{"formula": "monoclinic CaMg3Pt", "sg": "P2_1/m, #11", "xc": "r²SCAN", "width of the energy range where the principal components of Re ε differ in sign [eV]": 0.00, "average imaginary part of the interband relative permittivity (800–2500 nm)": 44}
{"formula": "tetragonal Ga2LaPd5Y", "sg": "P4/mmm, #123", "xc": "r²SCAN", "width of the energy range where the principal components of Re ε differ in sign [eV]": 0.00, "average imaginary part of the interband relative permittivity (800–2500 nm)": 31}